DFT results

Task: estimate the HSE06+BSE result for CClN [#107] (at p = 6 GPa).
Answer: binding energy of the first direct exciton 1.851 eV and n(589 nm) with excitonic effects 1.861

Q: What does G0W0+BSE give for Y2SeO6 [I-42m]?
A: The binding energy of the first direct exciton is 1.668 eV and the n(589 nm) with excitonic effects is 1.882.

Q: What does G0W0+BSE give for TiAs2O6F2 [#164] (lattice fixed to that of TiP2O6F2)?
A: The binding energy of the first direct exciton is 1.099 eV and the n(589 nm) with excitonic effects is 1.851.

Task: estimate the HSE06+BSE result for BaFeSbO6 [#149].
Answer: binding energy of the first direct exciton 1.051 eV and energy of the first bright exciton 1.907 eV